DFT results

## GaInZn2Ag4 (Cmmm, orthorhombic)
r²SCAN results
remark: without LO-TO splitting
ω_max(Γ): 171 cm^-1

## Al4Li4Si3Ge (P-43m, cubic)
PET-OMAD-S (machine-learned potential) results
formation enthalpy: -0.2 eV atom⁻¹

## Sc4N2O3 (C2/m, monoclinic)
r²SCAN+D3(BJ) results
computed E_g: 2.3 eV

## Ga4TiHf3Sb4 (I4mm, tetragonal)
OFR2 results
density of states N(E) averaged over approximately E_F ± 0.4 eV: 0.723 states/eV per atom
TiGaSb–HfGaSb mixing energy (P4/nmm endmembers as reference): 7.140 meV atom⁻¹

## Ca2RbO6I (R-3, rhombohedral)
r²SCAN+D4 results
remark: doubtful
harmonic average of the effective mass of holes over crystal directions: 4.419 m_0

## InCdRbBr6 (P312, trigonal)
B3PW91 results
computed E_g: 4.2 eV

## BaLaZnNbO6 (P1)
r²SCAN results
formation enthalpy: -3.0 eV atom⁻¹

## cadmium gallium selenide (P-42m, tetragonal)
HISS results
lowest ω_opt(Γ) (< 0 if imaginary): 64.16 cm^-1

## Cu3WTi4 (P4/mmm, tetragonal)
PET-OMat-S (machine-learned potential) results
remark: without LO-TO splitting
ω_max(Γ): 279 cm^-1

## Ti2HfSiO8 (Cmm2, orthorhombic), 3 GPa
r²SCAN results
cell volume per atom: 10 Å3/atom

## Y3GeTe2 (C2/m, monoclinic)
r²SCAN results
cell volume per atom: 28 Å3/atom

## In2Mg2Ag2TeSe5 (P1, triclinic)
HISS+SOC results
remark: doubtful
harmonic average of the effective mass of holes over crystal directions: 0.381 m_0